First-principles data

Formula & Symmetry & Functional & Remark & Hole mass (harmonic mean over directions) [m_e] \\
\hline
MgGeO2 & P4/nmm & DFT (r2SCAN) & doubtful & 3.099 \\